Simulation summary

Within r2SCAN+rVV10, CoNbTe2 (P21/c) is found to have an interband imaginary permittivity ε″ at 3 eV of 13 and an interband imaginary permittivity ε″ at 5 eV of 9.4.